Simulation summary

Within LAK on r²SCAN geometries, a Zn atom (bonded to 4 O; 3.77 Å from the defect) at an O vacancy holding two H (charge +2; as one H on metal and a hydroxyl; the missing O was bonded to 2 In and 1 Ga; nearest metals Ga at 1.7 Å, In at 2.0 Å, In at 2.4 Å, Ga at 3.3 Å and Zn at 3.8 Å) in low-density a-InGaZnO4 model with ρ = 4.75 g·cm⁻³ (remark: such values missed their lab check; a learned potential made the glass) is found to have a quadrupole coupling C_Q of ⁶⁷Zn of -26.7 MHz.